## bare m-ZrO<sub>2</sub>(-111) surface, N atom (bonded to 2 C and Ta; one of 3 alike) of intact adsorbed Ta(NMe2)5, adsorbate coverage of 0.75 per nm²
r2SCAN+rVV10 results
remark: partly dissociated, with a bond stretched by over 18%
shortest bond length N-C: 1.43 Å
longest bond length N-C: 1.46 Å
bond length N-Ta: 2.02 Å
height above the adsorbate-free surface's top heavy atom: 2.4 Å

## α-cristobalite SiO<sub>2</sub>(101) slab terminated by 2.4 Me3SiO and 2.4 OH groups per nm² of surface, N atom (in a molecule with no bond to the surface; bonded to 3 C; one of 2 alike) of intact adsorbed 1,3-dimethylimidazol-2-ylidene, adsorbate coverage of 0.61 per nm²
r2SCAN+rVV10 results
remark: one of several forms of this termination
shortest bond length N-C: 1.35 Å
longest bond length N-C: 1.45 Å
height above the adsorbate-free surface's top heavy atom: -0.5 Å